Simulation summary

[r²SCAN] HfB2 (hafnium boride) in #191, one excess Al atom, in a B site, the original B pushed off it: magnetic moment on the Al atom = 0 μB, V_rel = 24.1 Å^3, d_min(Al-B) = 2.02 Å, d_min(Al-Hf) = 2.60 Å